Simulation summary

BEEF-vdW on rescaled rev-vdW-DF2 geometries run on Al incorporated at one Si lattice site in the surface plane of CoSi(100) with mixed Co–Si termination (remark: the same calculation in rev-vdW-DF2 missed its lab check on pure metals; the clean slab may be magnetic) finished: substitutional energy of Al at the Si site (μ_Al and μ_Si from the pure solids) = 0.18 eV
RPBE on rescaled rev-vdW-DF2 geometries run on Si_Co antisite 3.8 Å below the Si-terminated CoSi2(111) surface (remark: the same calculation in rev-vdW-DF2 missed its lab check on pure metals; the thin clean slab is slightly more stable with its upper planes slid) finished: E_f(Si_Co) vs. solid Si and FM bulk Co = 1.76 eV
RPBE on rescaled rev-vdW-DF2 geometries run on Al substituting for one Si atom in the outermost atomic layer of Si-terminated NbSi2(10-12) (remark: the same calculation in rev-vdW-DF2 missed its lab check on pure metals) finished: substitutional energy of Al at the Si site (μ_Al and μ_Si from the pure solids) = 0.64 eV, E_seg (vs. equivalent site 4.1 Å deep, negative when this site is preferred) = 0.29 eV
rev-vdW-DF2 run on I in place of one Ru atom 2.1 Å below the Ru(0001) surface (remark: this method missed its lab check on pure metals) finished: substitutional formation energy E_f (μ_I from gaseous HI minus 1/2 H2, μ_Ru from bulk solid Ru) = 3.65 eV, E_seg (vs. equivalent site 4.2 Å deep, negative when this site is preferred) = 0.08 eV
rev-vdW-DF2 run on Ag in place of one Si atom in the top plane of the Si-terminated TaSi2(10-12) surface (remark: this method missed its lab check on pure metals) finished: substitutional energy of Ag at the Si site (μ_Ag and μ_Si from the pure solids) = 1.52 eV, E_seg (vs. equivalent site 4.2 Å deep, negative when this site is preferred) = -0.75 eV
BEEF-vdW on rescaled rev-vdW-DF2 geometries run on Si-doped Ir(100) (one substitutional Si in the topmost layer) (remark: the same calculation in rev-vdW-DF2 missed its lab check on pure metals; the real surface reconstructs, unlike this one) finished: substitutional energy of Si at the Ir site (μ_Si and μ_Ir from the pure solids) = -1.12 eV, E_seg (vs. equivalent site 3.8 Å deep, negative when this site is preferred) = -0.92 eV
rev-vdW-DF2 run on W in place of one Al atom in the top plane of the Al-terminated RuAl(100) surface (remark: this method missed its lab check on pure metals) finished: substitutional energy of W at the Al site (μ_W and μ_Al from the pure solids) = 2.40 eV, E_seg (vs. equivalent site 5.8 Å deep, negative when this site is preferred) = 2.08 eV
r2SCAN+rVV10 on rescaled rev-vdW-DF2 geometries run on P in place of one Si atom 2.5 Å below the Ni/Si-terminated NiSi(111) surface, axes b < a < c (remark: the same calculation in rev-vdW-DF2 missed its lab check on pure metals) finished: ΔE for host + PH3(g) → host with P in place of one Si + 3/2 H2(g) + Si(s) = -0.10 eV, E_seg (vs. equivalent site 4.9 Å deep, negative when this site is preferred) = -0.06 eV
r2SCAN+rVV10 on rescaled rev-vdW-DF2 geometries run on As in place of one Ir atom 0.3 Å below the Al/Ir-terminated IrAl(110) surface, As relaxes off the site (remark: the same calculation in rev-vdW-DF2 missed its lab check on pure metals) finished: ΔE for host + AsH3(g) → host with As in place of one Ir + 3/2 H2(g) + Ir(s) = 0.30 eV, E_seg (vs. equivalent site 4.4 Å deep, negative when this site is preferred) = -3.08 eV
RPBE on rescaled rev-vdW-DF2 geometries run on titanium incorporated substitutionally at one lattice site 5.2 Å into ferromagnetic nickel from its (100) surface (remark: the same calculation in rev-vdW-DF2 missed its lab check on pure metals) finished: E_f(Ti_Ni) vs. solid Ti and FM bulk Ni = -1.42 eV
BEEF-vdW on rescaled rev-vdW-DF2 geometries run on one Ti atom filling a monovacancy 4.4 Å beneath the W(110) surface (remark: the same calculation in rev-vdW-DF2 missed its lab check on pure metals) finished: substitutional energy of Ti at the W site (μ_Ti and μ_W from the pure solids) = -0.80 eV
r2SCAN+rVV10 on rescaled rev-vdW-DF2 geometries run on single Zn_Si defect 0.6 Å beneath the Si-terminated (111) surface of C54-TiSi2, axis convention a < b < c (remark: the same calculation in rev-vdW-DF2 missed its lab check on pure metals; the clean surface is partly reconstructed) finished: substitutional energy of Zn at the Si site (μ_Zn and μ_Si from the pure solids) = 0.65 eV, E_seg (vs. equivalent site 4.4 Å deep, negative when this site is preferred) = -0.21 eV